Calculated properties

formula; system; method; remark; result
bare amorphous InGaZnO4 substrate; Cl atom (bonded to Zn, and to Zn of the surface) of intact adsorbed ZnCl2, surface coverage 0.86 nm⁻²; HSE06 ΔSCF on r2SCAN+rVV10 geometries; "its lab check passed, but had no case like this; one small patch, and a learned potential made the glass"; Cl 2p3/2 core ionization energy (relative to the vacuum level of the surface with no adsorbate, calibrated using one experimental peak) 205.15 eV
the reaction Al(Me-amd)* → Al* + Me-amd* on Al-terminated θ-CuAl2(001) precovered with 10.9 Al per nm²; 1.46 nm² cell, Me-amd: N,N'-dimethylacetamidinate; harmonic transition-state theory on rev-vdW-DF2; "this method missed its lab check on clean surfaces' barriers; an adsorbed state may be short-lived; the saddle has no imaginary mode on a rigid slab; the surface itself rearranges"; common logarithm of the rate constant of the back reaction in s⁻¹ per site, at 300 °C and unit coverages 6.9